DFT results

[r²SCAN+rVV10] Cs3VS4 (space group Pnma, #62): C44 = 5.8 GPa, C55 = 7.9 GPa, C66 = 5.1 GPa
[r²SCAN+U+rVV10] Rb3Mn2GeBr9 (space group P-3m1, #164): average volume of rubidium atoms by Bader partitioning = 30.2 Å^3, average volume of manganese atoms by Bader partitioning = 11.9 Å^3, average volume of germanium atoms by Bader partitioning = 16.4 Å^3, average volume of bromine atoms by Bader partitioning = 37.3 Å^3
[r²SCAN+U] MnSnF6 (space group R-3, #148): K/G = 0.81, longitudinal wave velocity = 3.25 km/s, shear-wave speed c_s = 2.22 km/s, average speed of sound = 2.42 km/s, θ_D = 296 K, minimum lattice thermal conductivity κ_min = 0.72 W/m-K
[r2SCAN] Li6PaO6 (space group R-3m, #166): mean imaginary part of the interband dielectric function from 800 to 2500 nm = 2.2
[HSE06] C6H11N2O4P (space group C2221, #20): computed smallest direct band-gap energy E_g,dir = 6.33 eV, computed SOC-corrected band gap = 6.26 eV
[r²SCAN+rVV10] Hg4CdTeSe4 (space group I-4m2, #119): V_zz(Cd) = 1.80 ×10²¹ V/m², electric field gradient asymmetry η at the cadmium nucleus = 0.00, V_zz(Te) = 8.83 ×10²¹ V/m², electric field gradient asymmetry η at the tellurium nucleus = 0.00
[r2SCAN] V3FeRu2 (space group P4/mmm, #123): 450 nm reflectance = 63 %, 550 nm reflectance = 57 %, 633 nm reflectance = 57 %, 650 nm reflectance = 57 %
[HSE06] double perovskite Sr2TbRuO6 (remark: 4f levels left out): computed smallest direct band-gap energy E_g,dir = 2.56 eV
[r2SCAN] Zr3Cu2Al (space group P4/mmm, #123): occupation n_4d per Zr atom = 3.2, DOS-weighted average of E − E_F over occupied Zr 4d states = -1.91 eV, occupation n_3d per Cu atom = 9.6, DOS-weighted average of E − E_F over occupied Cu 3d states = -3.37 eV, occupation n_3p per Al atom = 2.3, DOS-weighted average of E − E_F over occupied Al 3p states = -2.57 eV
[r2SCAN] NaTlOsF6 (space group P312, #149): average volume of sodium atoms by Bader partitioning = 8.4 Å^3, average volume of thallium atoms by Bader partitioning = 32.4 Å^3, average volume of osmium atoms by Bader partitioning = 12.3 Å^3, average volume of fluorine atoms by Bader partitioning = 16.8 Å^3
[r2SCAN] Li8Ta2O9 (space group P-1): E_coh with spin-orbit coupling = 5.42 eV/atom
[r2SCAN] MnNi6Ga5 (space group Cmmm, #65): occupation n_4p per Ga atom = 2.5, DOS-weighted average of E − E_F over occupied Ga 4p states = -4.57 eV